Calculated properties

Within r2SCAN meta-GGA, CrTa<sub>4</sub>NbB<sub>6</sub> (space group P2/m) is found to have an elastic Debye temperature of 564.5 K. Ba<sub>2</sub>SnOS<sub>3</sub> (space group Immm) was studied in DFT (PBEsol), where its elastic Debye temperature equals 282.3 K. PbHgSe<sub>2</sub> (space group R-3m) was studied in PET-OMAD-S (machine-learned potential), where its elastic Debye temperature equals 116.5 K. Within HSE06 hybrid DFT, KInSe2 (space group R-3m) is found to have an elastic Debye temperature of 230.9 K.